Simulation summary

CaAgZnAl2 (space group Imm2) / hybrid DFT (HSE06) (remark: doubtful: it includes the strain energy of another functional's geometry) / ΔHf: -0.21 eV per atom
MnFe3Ni2Ge2 (space group Fmmm) / MACE-MPA-0 (machine-learned potential) / ΔHf: -0.12 eV per atom
In5Zn (space group Cmmm) / DFT (r2SCAN) / ΔHf: 0.07 eV per atom
Pt5Cu (space group P4/mmm) / r2SCAN+SOC / ΔHf: -0.05 eV per atom
Ag2CdGeCl6 (space group R3) / DFT (LDA) (remark: doubtful: it includes the strain energy of another functional's geometry) / ΔHf: -0.83 eV per atom
scheelite-type LuVO4 / optB86b-vdW / ΔHf: -3.17 eV per atom
KSnSeS2 (space group P1) / DFT (r2SCAN) / ΔHf: -0.80 eV per atom
LaIr2B2 (space group Fddd) / SevenNet-l3i5 (machine-learned potential) / ΔHf: -0.76 eV per atom
LaWN3 (space group P21/m) / DFT-PBEsol / ΔHf: -1.08 eV per atom
ordered Mg0.25Hg0.75S0.5Se0.5 (space group R3m) / MACE-MPA-0 (machine-learned potential) / ΔHf: -0.30 eV per atom
SrY2Al9 (space group R-3m) / DFT-PBEsol / ΔHf: -0.35 eV per atom
VTaNb (space group I4mm) / DFT-PBEsol / ΔHf: 0.04 eV per atom
Ge2In2Te5 (space group P-3m1) / hybrid DFT (HSE06) (remark: doubtful: it includes the strain energy of another functional's geometry) / ΔHf: -0.21 eV per atom
YAu (space group P63/mmc) / MACE-MPA-0 (machine-learned potential) / ΔHf: -0.74 eV per atom
HgPb3STe3 (space group R3m) / DFT (LDA) / ΔHf: -0.14 eV per atom
Na2H6PtO6 (space group P-3) / r2SCAN+D3(BJ) / ΔHf: -1.22 eV per atom
K2CaMgF6 (space group Fm-3m) / DFT (r2SCAN) / ΔHf: -3.64 eV per atom
Nb2Ru3Co (space group R-3m) / DFT-PBEsol / ΔHf: -0.08 eV per atom
Y3Ga (space group Pm-3m) / OFR2 / ΔHf: -0.24 eV per atom
Sr2CaAl (space group P4/mmm) / DFT (r2SCAN) / ΔHf: -0.07 eV per atom
ordered Ba1.5Sr0.5N2Br (space group P1) / DFT-PBEsol / ΔHf: -1.26 eV per atom
HfZr2N3 (space group P-6m2) / DFT (LDA) / ΔHf: -2.16 eV per atom
TiAuAl (space group I4mm) / hybrid DFT (HSE06) (remark: doubtful: it includes the strain energy of another functional's geometry) / ΔHf: -0.45 eV per atom
MgCd3O4 (space group I4/mmm) / PBEsol+D3(BJ) (remark: doubtful: it includes the strain energy of another functional's geometry) / ΔHf: -1.47 eV per atom
TiCoIrAl (space group Pmmm) / LAK (remark: doubtful: it includes the strain energy of another functional's geometry) / ΔHf: -0.81 eV per atom
MgCuInTe2S (space group Cm) / DFT (LDA) / ΔHf: -0.53 eV per atom
BaAl2Te4 (space group I422) / AM05 (remark: doubtful: it includes the strain energy of another functional's geometry) / ΔHf: -0.84 eV per atom
B3N2P (space group P3m1) / DFT (LDA) (remark: doubtful: it includes the strain energy of another functional's geometry) / ΔHf: -0.71 eV per atom
HfTiMoCu (space group P4mm) / hybrid DFT (HSE06) / ΔHf: -0.08 eV per atom
BaRh2Sn (space group R-3m) / AM05 / ΔHf: -0.38 eV per atom
WOCl3 (space group Cmcm) / hybrid DFT (HSE06) (remark: doubtful: it includes the strain energy of another functional's geometry) / ΔHf: -1.06 eV per atom [experiment: WOCl3 (phase not stated): formation enthalpy -694.1 kJ/mol, or -1.439 eV/atom (single crystal)]
ordered In0.25Ga0.5Al0.25As0.25Sb0.75 (space group Cm) / DFT (r2SCAN) / ΔHf: -0.29 eV per atom